| formula | case | theory | rise of the Ge (at 14.84 fs) [Å] | rise of the Ge (at 31.52 fs) [Å] | rise of the Ge (at 52.01 fs) [Å] | rise of the Ge (at 73.75 fs) [Å] | rise of the Ge (at 100.67 fs) [Å] | rise of the Ge (at 127.54 fs) [Å] |
|---|---|---|---|---|---|---|---|---|
| bare (100) face of Ge with tilted dimers in p(2×2) periodicity | recoil ejection of Ge from the surface, initial kinetic energy 11.08 eV on the highest Ge atom (Ge-Ge bonds to the surface: 3), velocity 50° from the outward normal at a random open azimuth, 1.28 nm² cell, 0 K, one trajectory | r2SCAN molecular dynamics | 0.51 | 1.01 | 1.52 | 2.00 | 2.54 | 3.03 |